Computed values

YB$_{6}$ (space group #221), biaxial ε$_{∥}$ = -1%, (110) plane by PET-OMat-S (machine-learned potential) → energy relative to the unstrained cell 1.662 meV/atom, mean in-plane stress, positive in tension -2.756 GPa
HfFe$_{2}$O (space group #65), collinear up-up-down state by PBEsol → net moment 0.41 μB per atom
Ca$_{2}$TaTiO$_{6}$ (space group #146), cell parameters taken from Ca$_{2}$TaPbO$_{6}$ by PBEsol → mean distance to the nearest neighbour 2.087 Å, mean distance from the Ti site to its 6 nearest neighbours 2.139 Å
TaWSe$_{5}$ (space group #15) by PBEsol → density of states within about 0.4 eV of the Fermi level 0.627 states/eV per atom